Q: What does r2SCAN+rVV10 give for C₃H₈Cl₅N₂NaO₂Os (#2)?
A: The pressure coefficient of the band gap dE_g/dP is -21.2 meV/GPa, the calculated volumetric deformation potential of the energy gap is 0.34 eV, the calculated direct band gap deformation potential ∂Eg,dir/∂ln V is 0.26 eV, the fractional change in magnetic moment per fractional change in volume is 0.13 and the K is 16.2 GPa.

Q: What does DFT (r2SCAN) give for HfAuZn2 (Cmcm)?
A: The E_f is -0.3 eV/atom.

Q: What does DFT (r2SCAN) give for Zn₄CuPt₃Sr₂ (#115)?
A: The shortest Cu–Zn bond length is 2.51 Å, the shortest Pt–Zn bond length is 2.51 Å and the shortest Sr–Pt bond length is 3.27 Å.

Q: What does r2SCAN with spin–orbit coupling give for Tc₃GaO₁₂ (#161)?
A: The valence-band spin splitting Δv is 1 meV and the spin-orbit-induced spin splitting in the conduction band is 2 meV.

Q: What does DFT (r2SCAN) give for Zn₅Au₆ (#71)?
A: The mean Bader basin volume V_Bader of Au is 20.6 Å3 and the mean Bader basin volume V_Bader of Zn is 11.2 Å3.

Task: estimate the r2SCAN+rVV10 result for C₁₅H₁₃Cl₂CoN₅S (#2).
Answer: E_above_hull 321 meV/atom, cohesive energy of the solid 4.89 eV/atom and density 1.62 g/cm³

Q: What does DFT (r2SCAN) give for Ta₃Cr₅N₄ (#99)?
A: The E_f is -0.8 eV/atom.

Task: estimate the DFT (r2SCAN) result for AuCu₃Hf₂ (#99).
Answer: g(EF) 0.32 per eV per atom

Task: estimate the DFT (r2SCAN) result for CmNi₂Pt₃ (#191).
Answer: average volume per atom 16 Å3/atom

Task: estimate the r2SCAN+rVV10 result for Cs3ICl2 (P-3m1).
Answer: per-atom electron population of the occupied Cs(5p) states 6.0, cesium 5p band centre (filled states only, valence band top at zero) -6.86 eV, per-atom electron population of the occupied I(5p) states 5.7, iodine 5p band centre (filled states only, valence band top at zero) -0.32 eV, per-atom electron population of the occupied Cl(3p) states 5.8 and chlorine 3p band centre (filled states only, valence band top at zero) -1.30 eV

Q: What does r2SCAN+U+rVV10 shifted to the HSE06 gap give for RbTi2Cl6 (C2/m)?
A: The refractive index along the b axis at 589 nm is 1.17, the principal refractive index at 589 nm (axis inclined 25° to c) is 1.76 and the refractive index for 589 nm light polarised at an angle of 24° to the a-axis is 1.78.

Task: estimate the hybrid DFT (HSE06) result for Mg₃Sr₂H₁₀ (#12).
Answer: calculated Eg^dir 4.17 eV and calculated E_gap with SO coupling 3.87 eV

Q: What does DFT (r2SCAN) give for Mo₁₅Ti (#65)?
A: The real part of the relative permittivity at 633 nm is -0.72 and the imaginary part of the dielectric constant at a wavelength of 633 nm is 32.

Task: estimate the DFT (r2SCAN) result for L21 InAu₂Th.
Answer: small-sphere absorption in water over the 400–700 nm range 24 μm²/μm³ and small-sphere absorption in water over the 700–1350 nm range 3.7 μm²/μm³

Task: estimate the DFT (r2SCAN) result for MnNbSi (#129).
Answer: g(EF) 0.49 per eV per atom

Task: estimate the DFT (r2SCAN) result for YRuZn (Pnma).
Answer: g(EF) 0.55 per eV per atom

Task: estimate the r2SCAN with spin–orbit coupling result for CdP₆N₁₂H₄ (#64).
Answer: band gap Eg including spin-orbit coupling (r2SCAN) 4.72 eV

Task: estimate the DFT (r2SCAN) result for CuTaSi (#62).
Answer: Fermi-level density of states g(EF) in the presence of SOC 0.08 per eV per atom and atomisation energy per atom including spin-orbit effects 5.77 eV/atom

Q: What does DFT (r2SCAN) give for La4Pd3Si (Pmm2)?
A: The CIE L* is 76, the colour parameter a* is 0.00, the b* (CIELAB color) is 6 and the C*ab is 6.

Task: estimate the r2SCAN+rVV10 result for TbCeSe₂S (#63).
Answer: per-atom electron population of the occupied Ce(5d) states 1.7, per-atom electron population of the occupied Ce(4f) states 1.2, cerium 4f band centre (filled states only, valence band top at zero) -0.33 eV, per-atom electron population of the occupied Tb(5d) states 1.8, per-atom electron population of the occupied Se(4p) states 4.6 and selenium 4p band centre (filled states only, valence band top at zero) -2.81 eV

Task: estimate the DFT (r2SCAN) result for Y2Ni3Al (P63/mmc).
Answer: mean Bader basin volume V_Bader of Y 15.0 Å3, mean Bader basin volume V_Bader of Ni 18.4 Å3 and mean Bader basin volume V_Bader of Al 11.8 Å3

Q: What does r2SCAN+rVV10 shifted to the HSE06 gap give for Bi₂Sr₂S₅ (#164)?
A: The n(0) is 2.78, the high-frequency relative permittivity is 7.71, the real part of the complex refractive index at 589 nm is 3.12, the birefringence Δn at long wavelengths is 0.209, the birefringence Δn at 589 nm is 0.304 and the direct-transition absorption onset at α = 1 × 10⁴ cm⁻¹ is 2.32 eV.

Task: estimate the DFT (r2SCAN) result for Zn₃Ti₂Zr₃ (#71).
Answer: average volume per atom 18 Å3/atom

Task: estimate the DFT (r2SCAN) result for Sn₆Ir₄Y (#121).
Answer: unscreened intraband plasma energy 2.83 eV, minimum unscreened ħω_p over polarizations 1.96 eV, energy of the lowest-lying plasmon 16.90 eV, opaque-surface solar absorptance α_sol 56 %, fraction of daylight transmitted by a 10-nm-thick film 28 % and hyperbolic window width 0.05 eV

Task: estimate the r2SCAN+U result for Cr₂O₃F (#74).
Answer: average Cr Bader charge 2.02 e, average O Bader charge -1.10 e and average F Bader charge -0.73 e

Task: estimate the DFT (r2SCAN) result for PdNb4Se8 (P63/mmc).
Answer: unscreened intraband plasma energy 1.92 eV, minimum unscreened ħω_p over polarizations 1.84 eV, energy of the lowest-lying plasmon 20.93 eV, opaque-surface solar absorptance α_sol 61 %, fraction of daylight transmitted by a 10-nm-thick film 39 % and hyperbolic window width 0.00 eV

Q: What does DFT (r2SCAN) give for Cu₅AsSe₆ (#12)?
A: The shortest Cu–Se bond length is 2.43 Å and the shortest As–Se bond length is 2.65 Å.

Q: What does DFT (r2SCAN) give for PtRhNiTi (#47)?
A: The bulk modulus is 238 GPa.

Q: What does r2SCAN+U give for MnV₃Sb₂P₆O₂₄ (#1)?
A: The effective mass of holes at an angle of 5° to [111] is 16 mₑ, the hole mass 12° off the a-axis is 22 mₑ and the effective mass of holes at an angle of 12° to [01−1] is 31 mₑ.

Task: estimate the DFT (r2SCAN) result for Al₃Ga₄MgLa₂ (#115).
Answer: unscreened intraband plasma energy 3.89 eV, minimum unscreened ħω_p over polarizations 3.12 eV, energy of the lowest-lying plasmon 13.30 eV, opaque-surface solar absorptance α_sol 38 %, fraction of daylight transmitted by a 10-nm-thick film 15 % and hyperbolic window width 0.00 eV

Task: estimate the DFT (r2SCAN) result for Cu₂Ca₄SrN₄ (#130).
Answer: per-atom electron population of the occupied Cu(3d) states 9.5, copper 3d band centre (filled states only, valence band top at zero) -2.69 eV, per-atom electron population of the occupied N(2p) states 4.8 and nitrogen 2p band centre (filled states only, valence band top at zero) -1.88 eV

Task: estimate the r2SCAN+rVV10 result for C₁₉H₁₂BrN₃O₂ (#2).
Answer: electron effective mass in a direction tilted 6 degrees from the a axis 20 mₑ